Computed values

1. K4In4As3P (No. 1): HSE06 calculated band gap 0.90 eV
2. SnSi5C6 (No. 146): LDA CBM effective mass 0.38 m_0
3. strontium magnesium cobalt silicide (SrMg2Co4Si4) (No. 121), pressure: 5 GPa: r2SCAN mean density of states in a window of roughly ±0.4 eV centred on EF 0.477 states/eV per atom
4. molybdenum copper sulfide (MoCu3S4) (No. 215): LAK mean density of states in a window of roughly ±0.2 eV centred on EF 0.516 states/eV per atom, spin polarisation near the Fermi level 99.98 %, max. atomic spin moment ms 0.765 μ_B
5. Cs2KVCl6 (Fm-3m): TM spin polarisation near the Fermi level 100 %, max. atomic spin moment ms 1.845 μ_B
6. calcium niobium tin germanide (Ca2Nb2SnGe) (No. 63), -1% uniaxial deformation along [010]: PBEsol mean density of states in a window of roughly ±0.4 eV centred on EF 0.634 states/eV per atom, strain energy 0.619 meV/atom, σ_uniaxial (tensile > 0) -0.897 GPa
7. titanium indium arsenide (Ti4InAs3) (No. 194): HSE06 calculated band gap 0.00 eV
8. diphosphorus triselenide (P2Se3) (No. 164), in the As2Se3 lattice: rev-vdW-DF2 VRH shear modulus G 13.74 GPa, aggregate Young's modulus Y (VRH) 32.46 GPa, elastic constant C11 83.60 GPa, elastic constant C12 15.01 GPa, elastic constant C13 2.80 GPa, elastic constant C33 10.71 GPa
9. magnesium tin zinc oxide (Mg3Sn2ZnO6) (No. 99): DD-r2SCANH calculated band gap 3.21 eV
10. HfTeSe4 (No. 10): RS-DDH calculated band gap 1.11 eV
11. yttrium sesquisulfide (Y2S3) (No. 11): SOGGA θD from the mean sound velocity 319.6 K
12. tantalum molybdenum boride (TaMoB) (No. 63): PET-OMat-S (machine-learned potential) lowest zone-center optical phonon frequency (negative if imaginary) 128.6 cm⁻¹
13. TaNO (C2/m), +1.6% biaxial strain in the (100) plane: MACE-MPA-0 (machine-learned potential) strain energy 6.889 meV/atom, mean in-plane stress σ∥ (positive = tensile) 4.958 GPa
14. CH6N3O4Re (No. 2): DD-RSH-CAM+SOC calculated band gap 6.90 eV
15. Au2CdGeSe2Te2 (Fmm2): r2SCAN V/N 28.8 Å³ per atom
16. intermetallic Ta2IrAl3 (No. 194): MACE-MPA-0 (machine-learned potential) ΔHf -0.55 eV per atom